Calculated properties

Within DFT-r2SCAN, monoclinic Zr3Zn4In2 (C2/m) is found to have a states at the Fermi level of 0.42 per eV per atom. hexagonal Y3Mg3RhPdCu (P-6) was studied in DFT-r2SCAN, where its states at the Fermi level equals 0.75 per eV per atom. Within DFT-r2SCAN, monoclinic YHf2Zr3N6 (C2/m) is found to have a states at the Fermi level of 0.30 per eV per atom. Within DFT-r2SCAN, tetragonal Zr5PtGa2 (I4/mcm) is found to have a states at the Fermi level of 0.94 per eV per atom. Within DFT-r2SCAN, RhPt2Al3 (P4/mmm) is found to have a states at the Fermi level of 0.34 per eV per atom. Within DFT-r2SCAN, Y3Au4Zn7 (C2/m) is found to have a states at the Fermi level of 0.43 per eV per atom. BaLaCoO4 (Cm) was studied in r²SCAN+U, where its states at the Fermi level equals 0.12 per eV per atom. orthorhombic Ni3Cu (Pmmn) was studied in DFT-r2SCAN, where its states at the Fermi level equals 0.86 per eV per atom.